First-principles data

clean Si(001)-2×1, reaction GeH4(g) → GeH3* + H* (dissociative adsorption) at neighbouring atoms of two dimers in one row (bare Si and bare Si), 2.36 nm² cell
functional: RPBE//r2SCAN+rVV10
remark: r2SCAN+rVV10 missed its lab check on barriers; other bonds change too; the product isn't quite the equation's
reverse activation barrier Ea(rev): 1.49 eV

(101) surface of α-cristobalite SiO2 with a surface NH2 density of 4.9 nm⁻², reaction N-H* + HfCl4 → N-HfCl3* + HCl (first ligand exchange), 1.63 nm² surface cell
functional: transition-state theory on RPBE//r2SCAN+rVV10
remark: r2SCAN+rVV10 missed its lab check on barriers; the products lie above the transition state; the surface is metastable, as it has a lower form
log10 of the rate in s⁻¹ per unoccupied site for gas-phase reactant at 1 Torr crossing the barrier at 300 °C: -9.4
log10 of the rate in s⁻¹ per unoccupied site for gas-phase reactant at 1 Torr crossing the barrier at 400 °C: -8.0

am-Ga2O3, Ga atom (bonded to 5 O; 3.46 Å from the defect) at interstitial H (charge -1; as a hydroxyl; nearest metals Ga at 2.4 Å, Ga at 2.5 Å, Ga at 2.5 Å, Ga at 2.6 Å and Ga at 2.7 Å)
functional: LAK on r2SCAN geometries
remark: such values missed their lab check; a learned potential made the glass; metals trap two of the electrons, and in HSE06 such forms are almost never as stable as charge +1; includes a lasting rearrangement of the glass
NQCC C_Q for Ga-71: 16.7 MHz

HfZrO4 [Pc], Al on Hf's site next to C on O's site, polar orthorhombic phase, Hf and Zr in alternate (001) planes, charge +3, on the O site with 2 Hf at 2.04 to 2.13 Å and 1 Zr at 2.17 Å
functional: DFT-r2SCAN
remark: such values missed their lab check
initial-state ΔBE(O 1s) vs. defect-free crystal (single atom at r = 3.0 Å from defect center): 0.55 eV
initial-state ΔBE(O 1s) vs. defect-free crystal (single atom at r = 3.4 Å from defect center): 0.48 eV
O 1s core-electron binding energy shift ΔCEBE referenced to defect-free bulk (initial-state model, mean of 2 atoms at a distance of 3.7 Å from the defect centre): 0.54 eV
initial-state ΔBE(O 1s) vs. defect-free crystal (single atom at r = 3.8 Å from defect center): 0.76 eV
initial-state ΔBE(O 1s) vs. defect-free crystal (single atom at r = 3.9 Å from defect center): 0.39 eV
initial-state ΔBE(O 1s) vs. defect-free crystal (single atom at r = 5.2 Å from defect center): 0.59 eV

amorphous In-Ga-Zn oxide (In:Ga:Zn = 1:3:6), O atom (bonded to 2 Ga and 2 Zn; 3.00 Å from the defect) at an O vacancy holding one H (charge -1; as H on metal; the missing O was bonded to 2 Ga and 2 Zn; nearest metals Ga at 1.8 Å, Ga at 2.2 Å, Zn at 2.4 Å, Zn at 2.6 Å and Zn at 2.9 Å)
functional: LAK on r2SCAN geometries
remark: such values missed their lab check; a learned potential made the glass; metals trap two of the electrons, and in HSE06 such forms are almost never as stable as charge +1
nuclear quadrupole coupling constant C_Q of ¹⁷O: 2.75 MHz

hydrogenated amorphous silicon nitride (SiN:H) with 20% H (modelled as Si44N62H26), reaction Si-N + H2O → Si-OH + H-N of one molecule with one Si-N bond, at one 1.8 Å bond picked as typical, with the attacked Si bonded to 4 N, and the leaving N to 3 Si at angles of 113° and 140° to the bond
functional: r2SCAN on r2SCAN+rVV10 geometries
remark: the same calculation in r2SCAN+rVV10 missed its lab check on reaction energies; the glass is a bond-switching model; the attacked bond doesn't fully break; includes a lasting rearrangement of the glass
overall reaction energy from the free gas molecule and guest-free glass to the product (negative if downhill): 1.48 eV

gas-phase reaction CH3CCl3⁻ (weakly bound complex) → CH3CCl2⁻ + Cl, parent molecule: 1,1,1-trichloroethane
functional: ωB97M-V//ωB97X-D3(BJ)
remark: not checked against measurements
D(0 K): 2.73 eV

BiCl⁻ formation by electron attachment to gas-phase BiCl2 with loss of a neutral chlorine atom
functional: CCSD(T)//ωB97X-D3(BJ)
remark: not checked against measurements
0 K thermochemical limit for the reaction: 0.99 eV

S_Ru substitutional defect at the coincidence-site interface of RuAl(110) and Ta-terminated WC-structured TaN(0001), preferred site, area per solute 1.51 nm², surface cell ratio 6:10, relative rotation 24.7°, residual TaN strain 1.6% / -0.5%
functional: DFT-r2SCAN
remark: an idealized interface, with no sites tried inside the TaN
nearest Ru neighbour distance from the S solute: 2.30 Å
nearest Al neighbour distance from the S solute: 2.31 Å
nearest Ta neighbour distance from the S solute: 2.34 Å
nearest N neighbour distance from the S solute: 3.16 Å
net atomic charge of the S solute (Bader): -1.44 e
site volume of the S solute from Voronoi tessellation: 14.8 Å3

a free-standing (010) film of 6 cation layers cut from polar orthorhombic (Pca21) ZrO2, polar axis c, with 2 × (O replaced by 2 F) on each face per 27 Å² cell
functional: HSE06 on r2SCAN+rVV10 geometries
remark: not checked against measurements; it may have no barrier to the lower form; only metastable; the k-mesh can miss a band edge
ionization energy of the surface with the higher vacuum level: 10.55 eV
ionization energy of the surface with the lower vacuum level: 8.59 eV
EEA on the high-vacuum-level side of the film: 5.11 eV
electron affinity χ at the face with the lower vacuum level: 3.15 eV
calculated energy band gap (counting any surface states): 5.44 eV

RuF3 on Al-terminated RuAl(100) with 7.4 C atoms per nm² preadsorbed, surface cell area 1.07 nm²
functional: rev-vdW-DF2
remark: this method missed its lab check on clean surfaces; the surface itself rearranges; the layer rearranges into a lower form than its reference; the layer has a lower arrangement that the search missed; the search may have missed a lower arrangement of the layer
adsorption energy, with more negative values meaning stronger binding: -6.73 eV

aqueous-phase conversion of [Ga(H2O)6]³⁺ to [Ga(C3H2O4)(H2O)4]⁺ by uptake of C3H2O4²⁻ and loss of 2 H2O, ligand, in any protonation state: malonate
functional: ωB97M-V/SMD//B3LYP-D4 with 12 explicit outer waters
remark: this method missed its lab check; the method's mean absolute error on like measurements is 1.8 log units
binding constant expressed as log10 K at 25 °C: 10.8
ΔrG° at 25 °C: -61.6 kJ mol⁻¹